DFT results

Formula  Space group  Case  Functional  Remark  Result
In replacing Hf near the interface of an amorphous HfO2 layer on amorphous InGaZn4O7  -  site in the amorphous HfO2 film, 2.6 Å off interface 1, CN = 7 (O)  r²SCAN  one site in one model; a metastable level in HSE06; involves a charge at which the stack's own anions bond to each other; the same calculation in HSE06 missed its lab check  transition level above valence band of amorphous InGaZn4O7 (+1/0) 0.65 eV
a-InGaZnO (In:Ga:Zn = 3:1:2)  -  O atom (bonded to 1 Ga and 2 Zn; 3.64 Å from the defect) at interstitial H (charge -1; as a hydroxyl; nearest metals Ga at 2.6 Å, In at 2.7 Å, In at 2.7 Å, Zn at 2.8 Å and Zn at 2.8 Å)  LAK on r²SCAN geometries  such values missed their lab check; a learned potential made the glass; metals trap two of the electrons, and in HSE06 such forms are almost never as stable as charge +1; includes a lasting rearrangement of the glass  quadrupole coupling C_Q of ¹⁷O 4.45 MHz
m-zirconium dioxide  -  defect pair of a carbon atom occupying an oxygen lattice site and a calcium atom occupying a zirconium lattice site, charge -1, spin 1/2, on the O site with 3 Zr at a mean 2.09 Å, about C1 symmetry, nucleus: O with 1 C at 1.44 Å and 3 Zr at 2.22 to 2.25 Å, 1.44 Å from the atom with the most spin  HSE  -  principal ¹⁷O hyperfine value (smallest in size) 1.23 MHz; principal ¹⁷O hyperfine value (middle in size) 3.10 MHz; principal ¹⁷O hyperfine value (largest in size) -34.4 MHz; core-polarization part of the isotropic ¹⁷O hyperfine coupling 8.86 MHz
near-interface Si vacancy in SiO2/Si(111)  -  in Si, 1.9 Å from interface 1, site coordinated by 4 Si, EF at the Si VBM, chemical potential referenced to Si  HISS  one site in one model; a nearby site is lower; a lower state of another sort isn't counted; not checked against measurements  formation energy (charge 0) 3.84 eV; formation energy (charge -1) 5.09 eV
SiH2I2* dissociation to SiH2I* + I* on the (112) face of Si-terminated tetragonal MoSi2 carrying 2.4 (CH3)3CN per nm²  -  A = 1.65 nm²  RPBE//rev-vdW-DF2  any barrier to entering the layer is left out  energy of the transition state relative to the gas-phase reactant 1.73 eV
P63mc 4H-SiC with 1.56% substitution of C by Tl (7.6×10²⁰ cm⁻³)  -  ordered array of neutral impurities on hexagonal (h) sites, 4 nearest-neighbor Si, pure host's r2SCAN lattice, local symmetry 3m, spin-orbit coupling neglected  HSE06 on r²SCAN geometries  not checked against measurements; another form is close in energy, and other methods may prefer it  dopant scattering potential for holes (rms matrix element times cell volume, between states 0.59 Å⁻¹ apart and 0.14 eV from the band edge) 110 eV Å³
β-Si3N4(0001) with NH2 and NH coverages of 6.0 and 6.0 nm⁻²  -  band of the Si-N stretch of NH2 bonded to Si (3 modes per cell) at the reacting site before the step N-H* + RuCp2 → N-Ru(C5H5)* + CpH, simulation cell of 1.5 nm²  r²SCAN+rVV10  such values missed their lab check in r2SCAN+rVV10  harmonic wavenumber (intensity-weighted mean) 836 cm-1; harmonic wavenumber with D in place of H 794 cm-1
B_C + H near the 4H-SiC/SiO2 interface (polar faces)  -  at a depth of 6.4 Å in 4H-SiC, measured from interface 1 between its Si face (0001) and SiO2  HISS  one site in one model; not checked against measurements  passivation reaction energy (negative if exothermic) exchanging atoms with H2 molecules (Fermi level at mid-gap of 4H-SiC) 0.48 eV
bare monoclinic HfO2(001)  -  etch step *HfF2 + HF(g) → *HfF2-F + H (on 1 O), where F is shared with Hf (HF splitting its H-F bond; once the site has reacted with 2 HF), 1.06 nm² cell  r²SCAN+rVV10  not checked against measurements; the surface is metastable, as it has a lower form  adsorption energy before reaction (negative if bound) -0.64 eV
a-InGaZnO4 with OH coverage of 6.9 nm⁻²  -  surface Ga atom (bonded to 3 O, and to N of the adsorbate; 0.9 Å below the adsorbate-free surface's top heavy atom) beside reacted Hf(NEtMe)4 (turned into C12H33HfN4 (with H from the slab, on Ga and O)), surface coverage 0.43 nm⁻²  r²SCAN ΔSCF on r²SCAN+rVV10 geometries  its lab check passed, but had no case like this; one small patch, and a learned potential made the glass; the surface is metastable, as it has a lower form; other products may be lower  core-level Ga 2p3/2 binding-energy shift (relative to the substrate's own line) 0.20 eV; initial-state part of the Ga 2p3/2 shift (relative to the substrate's own line) 0.02 eV; final-state (screening) part of the Ga 2p3/2 shift (relative to the substrate's own line) 0.18 eV
the reaction 7 Al(CH3)3(g) + ZrF4(g) → ZrAl3(s) + 4 AlF(g) + 21 CH3(g)  -  -  rev-vdW-DF2  this method missed its lab check, putting depositions too far uphill  electronic reaction energy 42.21 eV; reaction free energy with each gas at 1 bar (200 °C) 29.49 eV; reaction free energy with each gas at 1 bar (300 °C) 27.23 eV; reaction free energy with each gas at 1 bar (400 °C) 25.01 eV
sapphire (aluminum oxide)  -  defect pair of a zinc atom occupying an aluminum lattice site and an aluminum monovacancy, charge -2, spin 1, about C1 symmetry, nucleus: O with 4 Al at 1.85 to 2.08 Å, 2.29 Å from the atom with the most spin  HSE  -  principal ¹⁷O hyperfine value (smallest in size) -5.42 MHz; principal ¹⁷O hyperfine value (middle in size) -5.50 MHz; principal ¹⁷O hyperfine value (largest in size) -39.9 MHz; core-polarization part of the isotropic ¹⁷O hyperfine coupling 9.34 MHz
TaSi2  P6222  K on Ta's site  optB86b-vdW on r²SCAN geometries  not checked against measurements  solution energy (against bulk K and bulk Ta) 6.26 eV
In3AlAs4  #215  potassium interstitial, chemically ordered alloy, elemental reservoirs (Δμi = 0 for all species)  rev-vdW-DF2 with HSE06 band edges  a lower state may be missing; not checked against measurements  formation energy with Fermi level in mid gap 0.95 eV; most stable charge with Fermi level in mid gap 1 e
4H-silicon carbide  -  defect pair of an arsenic atom occupying a silicon lattice site and a scandium atom occupying a silicon lattice site, 4H polytype, charge +1, spin 1/2, on the hexagonal site of Si and the quasi-cubic site of Si, about Cs symmetry, nucleus: As with 4 C at 1.88 to 1.94 Å, part of the defect, 5.11 Å from the atom with the most spin  PBEsol on HSE06 geometries  -  quadrupole coupling eQVzz/h of ⁷⁵As -20.1 MHz; net spin on the atom (in its Voronoi cell) 0.000 electrons
gas-phase reaction Rh(OH)2F4 + H2O → Rh(OH)3F3 + HF  -  -  ωB97X-D3(BJ)  -  Rh-O distance (new bond in the first product) 1.94 Å; Rh-O Mayer bond order (new bond in the first product) 0.76; Hirshfeld charge on the Rh in the first product 0.84 e; H-F distance (new bond in the second product) 0.93 Å; H-F Mayer bond order (new bond in the second product) 0.97
amorphous In-Zn oxide (In:Zn = 1:5)  -  O atom (neighbours Zn at 1.90 Å (which has 4 O), Zn at 2.02 Å (3 O), In at 2.10 Å (6 O), In at 2.37 Å (4 O); 3.08 Å from the defect) at an O vacancy holding one H (charge -1; as H on metal; the missing O was bonded to 4 Zn; nearest metals Zn at 1.9 Å, Zn at 1.9 Å, Zn at 2.0 Å, Zn at 2.5 Å and In at 3.0 Å)  r²SCAN  such values missed their lab check; a learned potential made the glass; it may ionize in a larger cell; metals trap two of the electrons, and in HSE06 such forms are almost never as stable as charge +1  quadrupole coupling C_Q of ¹⁷O 2.91 MHz; field-gradient asymmetry η 0.67
bare Mo(110)  -  band of the symmetric Si-C stretch of CH3 bonded to Mo and Si (one mode per cell) at the reacting site before the step F* + SiMe3* → SiMe3F (earlier: SiMe3F dissociates at its bond to F), 1.1 nm² cell  GGA-PBEsol  not checked against measurements  infrared intensity (per cell, field normal to the surface) 2.8 km/mol
zinc-blende SiGe  -  defect pair of a gallium atom occupying a silicon lattice site and a gallium atom occupying a silicon lattice site, an ordered alloy, charge -1, spin 1/2, about C2v symmetry, nucleus: Si with 4 Ge at 2.37 to 2.41 Å, 2.37 Å from the atom with the most spin, mean of 2 alike  PBEsol on HSE06 geometries  the cell is far too small for this state; the isotropic part lacks core polarization  isotropic ²⁹Si hyperfine coupling a 2.38 MHz; axial ²⁹Si hyperfine coupling b (A∥ = a + 2b) -0.93 MHz
non-crystalline Ga-Zn oxide of metal composition Ga:Zn = 1:5  -  O atom (bonded to 4 Zn; 2.70 Å from the defect) at an O vacancy holding one H (charge -1; as H on metal; the missing O was bonded to 4 Zn; nearest metals Zn at 1.6 Å, Zn at 1.8 Å, Zn at 1.8 Å, Zn at 2.5 Å and Zn at 3.4 Å)  LAK on r²SCAN geometries  such values missed their lab check; a learned potential made the glass; metals trap two of the electrons, and in HSE06 such forms are almost never as stable as charge +1  quadrupole coupling C_Q of ¹⁷O 1.68 MHz
HfZrO4 (HZO)  #7  oxygen divacancy, two O sites: 2 Hf + 2 Zr at d̄ = 2.19 Å, and 2 Hf + 2 Zr at d̄ = 2.19 Å, M = 1 μB (q = -1), 0 μB (q = -2), metastable at q = -2  HSE  one charge is never the lowest (negative U); such values missed their lab check  relaxation energy (charge -1, from the geometry of charge -2) 0.68 eV; Huang Rhys factor (charge -1, from the geometry of charge -2) 20; effective phonon energy (charge -1, along the -1/-2 configuration coordinate) 24 meV; relaxation energy (charge -2, from the geometry of charge -1) 0.63 eV; Huang Rhys factor (charge -2, from the geometry of charge -1) 17; effective phonon energy (charge -2, along the -1/-2 configuration coordinate) 25 meV
Si(100)-(2×1), with one Cl on each dimer atom  -  one impact of a neutral 50 eV Ar atom, incident at 55° from the normal, on a line that passes 0.91 Å from Cl 1.9 Å above the top and 1.65 Å from Si 1.2 Å below the top, slab at 0 K  r²SCAN molecular dynamics  not checked against measurements; one trajectory, not a mean  kinetic energy of the reflected Ar 3.04 eV; share of its energy that the reflected Ar keeps 6.1 %; kinetic energy of the Cl ejected from the front 6.05 eV; exit angle of the Cl ejected from the front (from the normal) 49 degrees; exit angle of the reflected Ar (from the normal) 44 degrees; scattering angle of the reflected Ar (from its incident direction) 82 degrees
pristine Cu(111)  -  Ti atom (in C4H12N2Ti; bonded to 2 N, and to 4 Cu of the surface) of the adsorbed product of the step Ti(NMe2)3* → Ti(NMe2)2* + NMe2* (earlier: Ti(NMe2)4 dissociates at its bond to NMe2), surface coverage 1.14 nm⁻²  r²SCAN ΔSCF on r²SCAN+rVV10 geometries  not checked against measurements; the product may have lower forms; less sure for a transition metal in a compound  core-level Ti 2p3/2 binding-energy shift (relative to Ti bonded to 4 N in gaseous Ti(NMe2)4, after adding the adsorbate-free surface's work function) -0.95 eV; initial-state part of the Ti 2p3/2 shift (relative to Ti bonded to 4 N in gaseous Ti(NMe2)4, after adding the adsorbate-free surface's work function) 2.24 eV; final-state (screening) part of the Ti 2p3/2 shift (relative to Ti bonded to 4 N in gaseous Ti(NMe2)4, after adding the adsorbate-free surface's work function) -3.19 eV
AlN(0001), with three F for every four top Al atoms  -  surface Al atom (bonded to 3 N; 2.1 Å below the adsorbate-free surface's top heavy atom) beside intact adsorbed pyridine, coverage 1.00 per nm²  PBEsol ΔSCF on r²SCAN+rVV10 geometries  its lab check passed, but had no case like this; the slab has an unscreened polarization field; the slab's own field lowers the top's lines by roughly 0.55 eV against the substrate's; its calibration, in a metal, may not carry over; a bond of the surface opens  core-level Al 2p3/2 binding energy (from the vacuum level of the adsorbate-free surface, calibrated to one measured line) 80.38 eV